DFT results

## Ga2Ni4Sr in I4/mcm
r2SCAN results
worst-axis ρ0λ: 20.0 ×10⁻¹⁶ Ω m²

## Al4Sc3Zn2 in C2/m
r2SCAN results
worst-axis ρ0λ: 17.7 ×10⁻¹⁶ Ω m²

## Au4Cu15Pt in P4/mmm
r2SCAN results
worst-axis ρ0λ: 13.1 ×10⁻¹⁶ Ω m²

## Ca3Ge4Zn4 in Immm
r2SCAN results
worst-axis ρ0λ: 117 ×10⁻¹⁶ Ω m²

## Ca2CdPd2 in Immm
r2SCAN results
worst-axis ρ0λ: 18.9 ×10⁻¹⁶ Ω m²

## GaMn3Ti4 in Pmmm
r2SCAN results
worst-axis ρ0λ: 18.1 ×10⁻¹⁶ Ω m²
spin polarization of the current: -1 %

## Al5Mg3Sr4 in P6_3/mmc
r2SCAN results
worst-axis ρ0λ: 44.8 ×10⁻¹⁶ Ω m²

## As2Si2Y5 in Cmce
r2SCAN results
worst-axis ρ0λ: 41.8 ×10⁻¹⁶ Ω m²

## Ir4Pt in I4/m
r2SCAN results
worst-axis ρ0λ: 5.16 ×10⁻¹⁶ Ω m²

## AuPd5Sr8 in I-4
r2SCAN results
worst-axis ρ0λ: 33.0 ×10⁻¹⁶ Ω m²

## La2YTe3 in Immm
r2SCAN+rVV10 results
worst-axis ρ0λ: 18.0 ×10⁻¹⁶ Ω m²

## Fe6CoRh in Cmmm
r2SCAN results
worst-axis ρ0λ: 14.0 ×10⁻¹⁶ Ω m²
spin polarization of the current: 63 %

## Ca2PtB10 in Pbam
r2SCAN results
worst-axis ρ0λ: 275 ×10⁻¹⁶ Ω m²

## CoPtSb6 in C2/m
r2SCAN+rVV10 results
worst-axis ρ0λ: 34.2 ×10⁻¹⁶ Ω m²
spin polarization of the current: 74 %

## NbPt12Sc3 in P4/mmm
r2SCAN results
worst-axis ρ0λ: 23.3 ×10⁻¹⁶ Ω m²

## GaN2PZr4 in P-6m2
r2SCAN results
worst-axis ρ0λ: 33.8 ×10⁻¹⁶ Ω m²

## AlInZn2Zr2 in P-6m2
r2SCAN results
worst-axis ρ0λ: 36.3 ×10⁻¹⁶ Ω m²

## AsLaPt in P6_3/mmc
r2SCAN results
worst-axis ρ0λ: 90.7 ×10⁻¹⁶ Ω m²

## Li6CdTl5 in Immm
r2SCAN results
worst-axis ρ0λ: 11.3 ×10⁻¹⁶ Ω m²

## Ti5TaNb6 in Cmmm
r2SCAN results
worst-axis ρ0λ: 14.2 ×10⁻¹⁶ Ω m²

## AuCu2Zn3 in Cmmm
r2SCAN results
worst-axis ρ0λ: 8.86 ×10⁻¹⁶ Ω m²

## ThNiAl4Si2 in P4/mmm
r2SCAN results
worst-axis ρ0λ: 17.4 ×10⁻¹⁶ Ω m²

## Ag5Au4Zn4 in I4/m
r2SCAN results
worst-axis ρ0λ: 11.7 ×10⁻¹⁶ Ω m²

## AuGaMg4 in P4/mmm
r2SCAN results
worst-axis ρ0λ: 14.7 ×10⁻¹⁶ Ω m²